Calculated properties

When SrCeInCl6 [P-31c] is calculated with r2SCAN+U, the opposite-spin valence band edge below the VBM is 0.64 eV and the energy separation between the spin-up and spin-down conduction band minima is 0.83 eV.
We ran r²SCAN on TlNi2S3 [R-3m] and found that its cell volume per atom is 20 Å³/atom.
We ran r²SCAN on BaCu2Zn [R3m] and found that its width of the hyperbolic frequency range is 0.00 eV and its ⟨ε2^inter⟩ (800–2500 nm) is 29.
We ran r2SCAN+rVV10 on Tl3BiSc2Te6 [C2/m] and found that its electron band mass is 0.30 mₑ.
We ran r²SCAN on SrY3Co [Pm-3m] and found that its average volume of strontium atoms by Bader partitioning is 26.2 Å^3, its average volume of yttrium atoms by Bader partitioning is 29.4 Å^3 and its average volume of cobalt atoms by Bader partitioning is 44.5 Å^3.
When Li4B9S9 [P-1] is calculated with r²SCAN, the conduction-band density-of-states effective mass is 2.9 mₑ, the effective conduction band density of states (300 K) is 1.3e+20 cm⁻³, the energy separation to the next conduction band is 0.15 eV, the mh* is 3.4 mₑ, the hole DOS mass mdh is 3.5 mₑ and the effective density of states in the valence band at 300 K is 1.7e+20 cm⁻³.
We ran r²SCAN on SrAg2Ga2 [P4/nmm] and found that its intraband plasma frequency is 5.35 eV, its Fermi-surface rms average of vF is 7.30 ×10⁵ m/s, its ρ0λ product is 13.1 ×10⁻¹⁶ Ω m², its minimum plasma frequency is 3.66 eV, its largest intraband plasma frequency is 6.02 eV and its resistivity–mean free path product along the best axis is 10.2 ×10⁻¹⁶ Ω m².
We ran r²SCAN on the Mössbauer hyperfine parameters of 121Sb in OsSbSe [P2_1/c] and found that its Sb Mössbauer isomer shift with respect to InSb is 0.23 mm/s, its Sb quadrupole coupling constant is -16.87 mm/s, its Vzz(Sb) is 38.5 ×10²¹ V/m² and its asymmetry parameter of the electric field gradient at Sb is 0.17.
When Ca2Pd4Sn3 [Cmce] is calculated with r²SCAN, the width of the hyperbolic frequency range is 0.00 eV and the ⟨ε2^inter⟩ (800–2500 nm) is 43.
When Cu9Ga2Al [P4/mmm] is calculated with r²SCAN, the average volume of copper atoms by Bader partitioning is 12.5 Å^3, the average volume of gallium atoms by Bader partitioning is 12.8 Å^3 and the average volume of aluminum atoms by Bader partitioning is 7.2 Å^3.
We ran r2SCAN+rVV10 on Ni3Bi2 [P-3m1] and found that its reflectance at 450 nm is 48 %, its reflectance at 550 nm is 53 %, its reflectance at 633 nm is 55 % and its reflectance at 650 nm is 56 %.
When NiZr6Br15 [Im-3m] is calculated with r2SCAN+rVV10, the first-neighbor distance r(Ni–Zr) is 2.51 Å and the first-neighbor distance r(Zr–Br) is 2.68 Å.
We ran r2SCAN+rVV10 on Ba2CdUS5 [Cmc2_1] and found that its electron band mass is 8.60 mₑ.
When iron(III) tantalate [C2/m] is calculated with r2SCAN+U, the first-neighbor distance r(Ta–O) is 1.82 Å and the first-neighbor distance r(Fe–O) is 1.90 Å.
When Cs2NbBr5Cl [I4mm] is calculated with HSE, the computed bandgap is 1.5 eV.
We ran r²SCAN on Ni5GeB [P4/mmm] and found that its L* is 83, its CIELAB a* is -2, its colour coordinate b* is 3 and its metric chroma C*ab is 4.